Q: What does SCAN+rVV10 give for AgAuCd4Ga2O8 (#5) (remark: doubtful: it includes the strain energy of another functional's geometry)?
A: The energy of formation is -1.16 eV per atom.

Q: What does DFT (r2SCAN) give for Co3Ga2Sn2 (#12)?
A: The net moment is 0.23 μB per atom.

Q: What does hybrid DFT (HSE06) give for Ca2Al2SiGeO8F2 (#5)?
A: The computed band gap is 6.61 eV.

Task: estimate the HLE17 result for CsGdTe4 (#125).
Answer: largest spin moment on one atom 6.502 μB

Task: estimate the HSEsol result for Y3PdAg2 (#123).
Answer: density of states within about 0.2 eV of the Fermi level 0.645 states/eV per atom

Task: estimate the DFT (PBEsol) result for the rhombohedral perovskite LaNiO3(11-20) surface (10.8 Å thick).
Answer: work function 5.49 eV

Task: estimate the TM result for the Cr3C2(1 1 0) surface (#63) (10.7 Å thick).
Answer: density of states within about 0.2 eV of the Fermi level 0.840 states/eV per atom

Task: estimate the DFT (LDA) result for MgYHgTl (F-43m).
Answer: computed gap between filled and empty levels 0.000 eV

Q: What does optB88-vdW give for a Ni_Ir center in Mg2IrInO6 (#146) (sublattice concentration 1/4) (remark: not the ground state; doubtful: it includes the strain energy of another functional's geometry)?
A: The substitution energy is 0.62 eV.

Q: What does AM05 give for Mg2Ga (#159)?
A: The density of states within about 0.4 eV of the Fermi level is 0.336 states/eV per atom.

Task: estimate the DFT (r2SCAN) result for an Al_Mg center in MgZn2O3 (#11) (sublattice concentration 1/4).
Answer: lattice constant a 5.242 Å, lattice constant b 3.013 Å, lattice constant c 7.391 Å, mean distance from the doped site to its 6 nearest neighbours 1.965 Å and change in volume per atom 1.324 %

Q: What does HISS+SOC give for IrAsTe (#14)?
A: The computed smallest direct gap is 1.502 eV.